First-principles data

compound; symmetry; case; theory; result
chalcopyrite zinc germanium arsenide; -; substitutional W on the Ge site (W_Ge), 1 in every 10 substituted; DFT-HSE06; "lattice constant a 5.701 Å; lattice constant c 11.25 Å; mean distance from the doped site to its 4 nearest neighbours 2.451 Å; change in volume per atom 0.347 %"
CuGa4Al; I4/mcm; In substituting for Al, 1 in 4; DFT-r2SCAN; "lattice constant a 6.315 Å; lattice constant c 10.15 Å; mean distance from the doped site to its 10 nearest neighbours 2.831 Å; change in volume per atom 2.816 %"
SnSi4; C2/c; P substituting for Si (site 2 of 4), 1 in 24; DFT-r2SCAN; "lattice constant a 5.653 Å; lattice constant b 28.25 Å; lattice constant c 3.984 Å; mean distance from the doped site to its 4 nearest neighbours 2.472 Å; change in volume per atom -0.675 %"
TiNb3Co7Cu; R3m, rhombohedral; -; DFT-r2SCAN; "lattice constant a 4.735 Å; lattice constant c 23.02 Å"
H2P2ZrO6; -; substitutional N on the O site (N_O) in a sheet, 1 in every 18 substituted; DFT-r2SCAN; "lattice constant a 5.473 Å; height between the outermost atoms 6.132 Å; mean distance from the doped site to its nearest neighbour 1.606 Å; change in area per atom 0.519 %"
ScRuNiSi2; I-4m2, tetragonal; -; DFT-r2SCAN; "lattice constant a 3.859 Å; lattice constant c 9.810 Å"
Ca2Pd2Zn; C2/m, monoclinic; -; DFT-r2SCAN; "lattice constant a 9.694 Å; lattice constant b 5.733 Å; lattice constant c 4.243 Å; density 5.612 g/cm³; mean distance to the nearest neighbour 2.751 Å; mean distance from Pd to its 10 nearest neighbours 2.921 Å"
Ga6P5As; P-4m2, tetragonal; substitutional S on the P site (S_P) (site 3 of 3), 1 in every 20 substituted; DFT-r2SCAN; "lattice constant a 3.895 Å; lattice constant c 16.35 Å; mean distance from the doped site to its 4 nearest neighbours 2.445 Å; change in volume per atom 0.184 %"
Sr2CaP2O8; R-3m; Sn substituting for P, 1 in 8; DFT-r2SCAN; "lattice constant a 5.430 Å; lattice constant c 19.59 Å; mean distance from the doped site to its 4 nearest neighbours 1.914 Å; change in volume per atom 3.506 %"
NbO2I; Pnma, orthorhombic; -; r2SCAN+D3(BJ); "lattice constant a 20.96 Å; lattice constant b 3.763 Å; lattice constant c 3.917 Å; density 5.415 g/cm³; mean distance to the nearest neighbour 2.143 Å; mean spacing of the layers 10.48 Å"
LaAsS; Pnma, orthorhombic; substitutional P on the S site (P_S), 1 in every 8 substituted; DFT-r2SCAN; "lattice constant a 17.75 Å; lattice constant b 3.987 Å; lattice constant c 4.101 Å; mean distance from the doped site to its 5 nearest neighbours 2.950 Å; change in volume per atom 0.496 %"
BaAuZn2Ga; I4mm, tetragonal; -; DFT-r2SCAN; "lattice constant a 4.581 Å; lattice constant c 10.58 Å"
RbTlS; R3m, rhombohedral; substitutional Ra on the Rb site (Ra_Rb), 1 in every 12 substituted; DFT-HSE06; "lattice constant a 4.492 Å; lattice constant c 18.66 Å; mean distance from the doped site to its 3 nearest neighbours 3.082 Å; change in volume per atom 3.054 %"
RbK2Cu3As2; R-3m, rhombohedral; substitutional Sn on the As site (Sn_As), 1 in every 8 substituted; DFT-r2SCAN; "lattice constant a 5.836 Å; lattice constant c 20.87 Å; mean distance from the doped site to its 3 nearest neighbours 2.543 Å; change in volume per atom 2.454 %"
Zr2NiZn3; P6_3/mmc, hexagonal; -; DFT-r2SCAN; "lattice constant a 5.120 Å; lattice constant c 8.272 Å"
AgCu3Al12; Fmmm, orthorhombic; substitutional Pd on the Cu site (Pd_Cu) (next to 4 Ag and 8 Al), 1 in every 6 substituted; DFT-r2SCAN; "lattice constant a 5.588 Å; lattice constant b 5.592 Å; lattice constant c 30.89 Å; mean distance from the doped site to its 12 nearest neighbours 2.756 Å; change in volume per atom 0.446 %"
Mg4Rh2Ag3; P-3m1, trigonal; -; DFT-r2SCAN; "lattice constant a 4.455 Å; lattice constant c 8.502 Å; density 7.120 g/cm³; mean distance to the nearest neighbour 2.731 Å; shortest distance between two atoms 2.718 Å"
davemaoite (calcium metasilicate); Pm-3m, cubic; substitutional Ba on the Ca site (Ba_Ca), 1 in every 8 substituted; DFT-r2SCAN; "lattice constant a 3.601 Å; mean distance from the doped site to its 12 nearest neighbours 2.620 Å; change in volume per atom 2.509 %"
Al2B3P4As; R3m, rhombohedral; substitutional Si on the P site (Si_P) (next to 3 B), 1 in every 16 substituted; DFT-r2SCAN; "lattice constant a 3.479 Å; lattice constant c 44.23 Å; mean distance from the doped site to its 3 nearest neighbours 2.104 Å; change in volume per atom -0.241 %"
tantala; Pmmn, orthorhombic; substitutional In on the Ta site (In_Ta), doped with 12.5% indium; DFT-PBEsol; "lattice constant a 3.866 Å; lattice constant b 13.18 Å; lattice constant c 3.890 Å; mean distance from the doped site to its 6 nearest neighbours 2.142 Å; change in volume per atom 2.713 %"
ScNi6Ge4; P-6m2; In substituting for Ge (9-fold site), 1 in 12; DFT-r2SCAN; "lattice constant a 6.801 Å; lattice constant c 3.654 Å; mean distance from the doped site to its 9 nearest neighbours 2.522 Å; change in volume per atom 2.022 %"
Ca4AlSn3; C2/c; -; DFT-r2SCAN; "lattice constant a 13.56 Å; lattice constant b 12.17 Å; lattice constant c 5.980 Å"
BeCu2SiS4; I-42m, tetragonal; substitutional Pb on the Cu site (Pb_Cu), 1 in every 10 substituted; DFT-r2SCAN; "lattice constant a 5.018 Å; lattice constant c 10.95 Å; mean distance from the doped site to its 4 nearest neighbours 2.726 Å; change in volume per atom 3.837 %"
Nb3In; P4/mmm; -; DFT-r2SCAN; "lattice constant a 3.436 Å; lattice constant c 6.390 Å; density 8.665 g/cm³; mean distance to the nearest neighbour 2.873 Å; shortest distance between two atoms 2.836 Å"